Computed values

- MgAgYTe$_3$ [P2$_1$/m, monoclinic]: HSE06 + SOC intrinsic electron or hole concentration at 600 K 6.3e+15 cm⁻³, intrinsic electron or hole concentration at 900 K 2.4e+17 cm⁻³
- Sc$_3$AsTe$_3$ [P6$_3$/m, hexagonal]: r²SCAN+rVV10 arithmetic mean of the phonon frequencies 147 cm⁻¹, Debye temperature from the mean phonon frequency 283 K, maximum phonon gap width Δω$_{max}$ 0 cm⁻¹, zero-point energy (ZPE) 27.4 meV/atom, heat capacity per unit mass at constant volume and 298 K 0.281 kJ/(kg K)
- RhNiAs [P4/nmm, tetragonal]: r²SCAN percentage lattice strain Δa/a at 1% volume dilatation 0.40, axial strain ε$_c$ (%) at a volume strain of 1% 0.20
- SrGe$_3$S$_4$ [Pm, monoclinic], T/K = 300: r²SCAN a-axis phonon thermal conductivity κ$_{ph}$ 1.3 W/m·K, lattice thermal conductivity along [010] 3.1 W/m·K, c-axis lattice thermal conductivity 1.2 W/m·K
- smirnite (Bi$_2$O$_5$Te), holes: r²SCAN + SOC maximum PF/τ at room temperature 5.1 ×10¹⁰ W/(m K² s), maximum PF/τ at 600 K 7.6 ×10¹⁰ W/(m K² s), maximum PF/τ at 900 K 8.3 ×10¹⁰ W/(m K² s)
- RhLa$_6$O$_{12}$ [R-3, rhombohedral], T/K = 600: r²SCAN cutoff frequency for 50% of the phonon heat transport 45 cm⁻¹, cutoff frequency for 90% of the phonon heat transport 129 cm⁻¹
- BaAgB9O15 [R3c]: r²SCAN rms atomic displacement of silver per Cartesian direction at 298 K 0.159 Å, rms atomic displacement of barium per Cartesian direction at 298 K 0.114 Å, rms atomic displacement of boron per Cartesian direction at 298 K 0.102 Å, rms atomic displacement of oxygen per Cartesian direction at 298 K 0.119 Å
- Ge2O3 [R-3], at 300 K: r²SCAN+rVV10 cutoff frequency for 50% of the phonon heat transport 53 cm⁻¹, cutoff frequency for 90% of the phonon heat transport 123 cm⁻¹
- ZnCdO$_2$ [P-4m2, tetragonal]: r²SCAN (remark: without LO-TO splitting) highest Γ-point phonon frequency 510 cm⁻¹
- Al$_7$ScN$_8$ [Cm, monoclinic]: r²SCAN (remark: signs depend on the cell's orientation) second-harmonic generation coefficient d32 3.09 pm/V, second-harmonic generation coefficient d33 -2.99 pm/V, second-harmonic generation coefficient d13 -1.92 pm/V, second-harmonic generation coefficient d12 -1.91 pm/V, second-harmonic generation coefficient d11 -0.71 pm/V, second-harmonic generation coefficient d31 -0.15 pm/V
- InMg$_2$AgSe$_4$ [Cm, monoclinic], T/K = 300: r²SCAN+rVV10 a-axis lattice thermal conductivity of a single 100 nm grain 0.64 W/m·K, lattice thermal conductivity κ$_L$ of an individual 100 nm crystallite along the b axis 1.3 W/m·K, phonon thermal conductivity in the c direction inside one 100 nm grain 0.81 W/m·K
- Mn$_4$SiO$_7$ [P6$_3$, hexagonal]: r²SCAN+U heat capacity per unit mass at constant volume and 298 K 0.619 kJ/(kg K)